Calculated properties

Within r²SCAN, W solute atom at an Nb lattice site, coherent TB on (112), in niobium [Im-3m, #229] (after sliding sideways from the ideal structure) is found to have a net atomic charge of W from Bader analysis, site nearest the fault plane of -1.00 e, a nearest-neighbor distance of W on the site nearest the fault plane of 2.79 angstrom, a Bader charge of W far from the fault of -1.02 e, a W nearest-neighbour distance far from the fault plane of 2.819 angstrom and a ΔV_rel at a site remote from the fault plane of -2.6 Å3.